Simulation summary

Formula & Symmetry & System & Functional & Result \\
\hline
rhombohedral RbPO2NH & R-3 & - & HSE06 & calculated E_g^dir 6.96 eV \\
orthorhombic ScInTe3 & Cmc2_1 & zirconium replacing scandium (ZrSc) & the study of a defect in HSE06 (with r²SCAN+rVV10's lattice and size correction) & HSE06-calculated depth ΔE of the deepest defect level from the closer of E_c and E_v 0.39 eV; Zr donor level below the conduction band minimum (HSE06) 0.39 eV \\